Calculated properties

crystal & symmetry & functional & density of electronic states g(E) within roughly 0.4 eV on either side of the Fermi level [states/eV per atom] \\
\hline
CuRuZrSc & Imm2, orthorhombic & N12 & 0.692 \\